HSE06+D3(BJ) gives Ga₂Te₃Se₂ (C2/m) an electron effective mass of 0.27 m_0.
DFT-PBEsol predicts that Sn₂Si₃GeSe₁₂ (P1) has an electron effective mass of 0.31 m_0.
optB88-vdW gives a nanosheet of GaHgTeI (P3m1) (3 layers) an electron effective mass of 0.12 m_0.
DFT-r2SCAN predicts that RbLiSnCl6 (P312) has an electron effective mass of 1.11 m_0.
SCAN+rVV10 predicts that a nanosheet of SiSe₂ (P-4m2) (2 layers) has an electron effective mass of 0.24 m_0.
DFT (LDA) gives Al₈Sb₃P₅ (C2) an electron effective mass of 0.35 m_0.
BEEF-vdW gives SnAg₂BeTe₄ (I-4) an electron effective mass of 0.06 m_0.
DFT-r2SCAN gives Ga₄AlN₃As₂ (P1) an electron effective mass of 0.12 m_0.
rVV10 predicts that a sheet of Al2Se5 (C2/m) (2 layers) has an electron effective mass of 0.26 m_0.
DFT-PBEsol gives ZrHf₃Sn₄S₁₂ (Pm) an electron effective mass of 0.65 m_0.
TPSS gives Ta2NbVO10 (P-4m2) (remark: doubtful) an electron effective mass of 0.70 m_0.
r2SCAN+D3(BJ) gives In₂Te₅ (Cmc2₁) an electron effective mass of 0.27 m_0.